HSE06 predicts that the (001) surface of CoGeTe (space group Pbca) (5.5 Å film) has an ionization potential of 5.30 eV.